Formula	Space group	Theory	Remark	Cell volume per atom [A^3/atom]
trigonal B1 In3 N2 P2	P3m1	PET-OMAD-S (machine-learned potential)	-	16.8
orthorhombic La1 N1 Ni2 Si1	Cmcm	PBEsol	-	13.7
monoclinic O8 Si3 Sr2	C2/m	r2SCAN	-	11.3
Ni2PtSi	Pmma	MACE-MPA-0 (machine-learned potential)	doubtful: the cell's symmetry or starting geometry may have kept it from a lower structure	12.3